Calculated properties

formula  symmetry  case  functional  result
tetragonal ThMnRhP2  P42/mmc  -  r²SCAN  magnetic moment 0.00 μ_B/atom
cubic BaReO3  Pm-3m  -  r²SCAN  density 9.35 g cm⁻³; ΔE vs. competing phases 36 meV per atom; cohesive energy Ec 5.93 eV atom⁻¹
tetragonal Li2CaCrO4  I-42m  -  r2SCAN+U  maximum local magnetic moment 1.54 μ_B; volume magnetization μ0M 0.00 T; energy of the lowest non-ferromagnetic order relative to the ferromagnetic state -2 meV per magnetic atom
tetragonal Zr2HgGe2Te2  I4/mmm  -  r²SCAN  magnetic moment 0.00 μ_B/atom
orthorhombic TaCrB3  Cmcm  -  PBEsol  density 10.07 g cm⁻³; N(EF) 0.45 per eV per atom
Fe3Al3O8  R-3m  -  PBE  volume per atom 10.1 Å3/atom
orthorhombic RbVO2  P212121  -  r2SCAN+U  calculated E_gap 0.54 eV
orthorhombic arsenic trifluoride  Pnma  -  PBE+D3  formation energy per atom -2.12 eV atom⁻¹
monoclinic Mn2VO3(PO4)  Cm  -  r2SCAN+U  density 3.81 g cm⁻³; ΔE vs. competing phases -12 meV per atom
K2UGeO6  P42/m  -  r2SCAN+rVV10  magnetic moment 0.00 μ_B/atom
trigonal CsBiTe2  P-3m1  -  r2SCAN+rVV10  modulus of rigidity 15 GPa; tensile modulus 37 GPa
tetragonal HgTi2OTe2  P4/mmm  double counting: fixed, kelvin: 600  PBEsol+DMFT at 600 K with a fixed double counting, paramagnetic  paramagnetic DMFT band gap 0.0 eV; correlation-induced mass enhancement calculated with DMFT 1.5; Sommerfeld coefficient γ per formula unit from DMFT 12.7 mJ/(mol K²); largest long-lived local moment along one axis in paramagnetic DMFT 0.3 μ_B; largest unscreened (instantaneous) local moment along one axis within DMFT 1.53 μ_B
monoclinic lead pyrosulfate  C2  -  r2SCANh  formation energy per atom -1.42 eV atom⁻¹
BaSr3CuO5  Cmcm  -  r²SCAN  density 5.32 g cm⁻³; ΔE vs. competing phases 48 meV per atom; cohesive energy Ec 5.05 eV atom⁻¹
cubic Fe3Sn  Pm-3m  -  PBE  formation energy per atom 0.10 eV atom⁻¹
monoclinic rubidium hexafluorohafnate  C2/c  -  r²SCAN  calculated E_gap 7.19 eV